First-principles data

Calculations on the cesium lithium scandium bromide CsLi2ScBr6 [R-3] with optB88-vdW (remark: without LO-TO splitting) yield a highest phonon wavenumber at q = 0 (without LO–TO splitting) of 335 cm⁻¹. Calculations on the scandium silver silicide ScAgSi [P-6m2] with HSE06 yield a cell volume per atom of 17.5 A^3/atom.